Computed values

1. isolated neutral Ne–Pb atom pair, lowest electronic state found, relative to the separated-atom limit: scalar-relativistic Hartree-Fock (remark: not checked against measurements; lacks spin-orbit coupling, which matters here) interaction energy at a separation of 2.6 Å 0.219 eV, interaction energy at a separation of 2.8 Å 0.108 eV
2. an isolated pair of neutral Be and Cl atoms, lowest electronic state found, spin-unrestricted: scalar-relativistic r2SCAN total spin squared ⟨S²⟩ at an interatomic distance of 0.3 Å 0.75, total spin squared ⟨S²⟩ at an interatomic distance of 0.35 Å 0.75, total spin squared ⟨S²⟩ at an interatomic distance of 0.4 Å 0.75, total spin squared ⟨S²⟩ at an interatomic distance of 0.45 Å 0.75, total spin squared ⟨S²⟩ at an interatomic distance of 0.5 Å 0.75, total spin squared ⟨S²⟩ at an interatomic distance of 0.6 Å 0.75
3. the aqueous cleavage of the Si-N bond of SiF3-NHSiH3 (a cluster model of silicon nitride) by water (helped by acetic acid), 3 further explicit waters, etchant at 1 mol/L, associative path: LC-ωPBE-D3(BJ)/SMD//B3LYP-D4 (remark: this method missed its lab check; no saddle was found, so a constrained structure stands in for it) ΔG of TS1 for Si-O bond formation at 25 °C with respect to the separate reactants 27.4 kJ mol⁻¹, G(TS4) − G(separated reactants) for Si-N cleavage at 25 °C -0.4 kJ mol⁻¹
4. bare rutile SnO2(110), reaction Sn(OCH3)2* + CH3OH(g) → Sn(OCH3)3* + H* (on O) at a top Sn atom (originally bonded to 5 O), 1.29 nm² cell: rev-vdW-DF2//r2SCAN+rVV10 (remark: not checked against measurements; a state may be metastable; sensitive to the slab's thickness) ligand uptake energy (negative = exothermic) -0.71 eV
5. intermediate species in the vapor-phase ligand exchange of HfF4 with TiCl4 producing HfClF3 and TiCl3F, singlet, both breaking and forming bonds present: PW6B95-D3(BJ)//ωB97X-D3(BJ) (remark: not checked against measurements) enthalpy minus the summed enthalpies of the isolated reactants, all at 298 K -44.0 kJ mol⁻¹
6. B substituting for Si at the metastable form of the coincidence interface of C54 TiSi2(001) with N-terminated wurtzite AlN(000-1), one solute atom in 0.79 nm², cells matched 4:9 at the surfaces, in-plane twist 0.1°, AlN strains 2.5% and 1.9%, abc setting ordered shortest to longest: RPBE (remark: the same calculation in r2SCAN missed its lab check; an idealized interface, with no sites tried inside the AlN; the clean interface may be only metastable; the conductor would break within itself first) Rice-Wang ΔW_sep per solute, solute retained on the cleaved TiSi2 surface (< 0 embrittling) -0.24 eV
7. a-SiO2 functionalized with OH at 4.1 groups/nm², C atom (bonded to 3 H and Al; one of 2 alike) of intact adsorbed AlMe2Cl, 0.69 nm⁻² coverage: r2SCAN+rVV10 (remark: one small patch, and a learned potential made the glass; the surface is metastable, as it has a lower form) C–H bond length 1.09 Å, C–Al bond length 1.94 Å, height above the topmost non-hydrogen atom of the adsorbate-free surface 2.8 Å
8. a shorted capacitor of tetragonal (P4mm) BaTiO3 (001) between O-ended RuO2(110) electrodes, 11 cation planes thick, ending in BaO, rutile RuO2 strained to fit the film, single domain: TASK on r2SCAN+rVV10 geometries (remark: not checked against measurements; an interface reacted; sensitive to spin) normal component of the electric field within the film (negative if directed against the polarisation) -0.5 MV/cm
9. 3C-SiC, substitutional oxygen on the carbon site (OC), energetically preferred configuration in each charge state: HSE06 (remark: not checked against measurements) double donor level (2+/1+) above E_v 1.97 eV, dε(+2/+1)/dP, referenced to the VBM 3 meV/GPa, shift per unit pressure of the (+2/+1) trap depth measured from the conduction band edge, E_C − E_T -5 meV/GPa
10. amorphous HfO2 with 6.7 OH per 100 Å² of surface, reaction OH* + AcOH → OAc* + H2O (AcOH = acetic acid), slab cell with a surface area of 1.19 nm²: r2SCAN+rVV10 (remark: one patch of a glass that a learned potential made) d_TS(H–O) of the bond formed in the reaction 1.23 Å, d_TS(Hf–O) of the bond formed in the reaction 2.49 Å, O–H separation at the saddle point for the bond that breaks 1.20 Å, Hf–O separation at the saddle point for the bond that breaks 2.18 Å, minimum possible magnitude of the transition state's imaginary frequency 246 1/cm
11. transfer of an acetylacetonate ligand from Rh(acac)(CO)2* to the Rh(211) surface, leaving Rh(CO)2*, acac: acetylacetonate: rev-vdW-DF2 (remark: this method missed its lab check) E_a from the adsorbed reactant 0.33 eV, transition-state level on the energy profile, with the gas-phase reactant as zero -3.79 eV
12. interstitial N2 in amorphous Ga-Zn-O (Ga:Zn = 2:1), relative to gas-phase N2 with the Fermi level at the bottom of the conduction band, in the configuration beside a void that for defect charge 0 is molecular N2, one nitrogen atom bonded to no metal and the other to zinc at 2.34 Å: r²SCAN (remark: a learned potential made the glass; not checked against measurements; without dispersion; one site in one model) energy required to form the defect in charge state 0 0.51 eV
13. bare WC(0001), ending in W, bis(ethylcyclopentadienyl)ruthenium adsorbed, slab cell with a surface area of 0.88 nm²: rev-vdW-DF2//r2SCAN+rVV10 (remark: not checked against measurements; crowded by its periodic images; the adsorbed molecule has a nearly broken bond) energy of molecular adsorption, with negative values meaning bound -3.03 eV
14. gas-phase reaction Ir(MeCp)(cod) → IrH(cod) + cyclo[C(CH2)CHCHCHCH], cod: 1,5-cyclooctadiene: transition-state theory on PBE0-D3(BJ) with Lindemann falloff (remark: the same calculation in ωB97M-V missed its lab check on main-group rates; the saddle lies below the separated products) log10(k/s⁻¹) at 300 °C and 100 Pa N2 -15.4
15. amorphous indium gallium zinc oxide with an atomic ratio of In:Ga:Zn = 2:3:1, Ga atom (neighbours O at 1.92, 1.97, 2.00, 2.00 and 2.05 Å; H at 1.78 Å; nearest metal In at 3.01 Å; 1.78 Å from the defect) at interstitial H (charge -1; as H on metal; nearest metals Ga at 1.8 Å, In at 2.0 Å, Ga at 2.8 Å, Ga at 3.0 Å and Ga at 3.2 Å): LAK on r2SCAN geometries (remark: such values missed their lab check; a learned potential made the glass; usually not the lowest form at this charge) ⁷¹Ga quadrupolar coupling constant C_Q -10.2 MHz, η (EFG) 0.41
16. polar orthorhombic (Pca21) Hf0.5Zr0.5O2 with Pb on 3.12% of the cation sites and compensating vacancies on 1.56% of the O sites, stress-free, one quasi-random Zr16Hf15PbO63 cell, lowest unconstrained path found for polarization reversal in 32 formula units: HSE06 on r2SCAN+rVV10 geometries (remark: the saddle is unconfirmed) calculated band-gap energy (at the transition state) 4.41 eV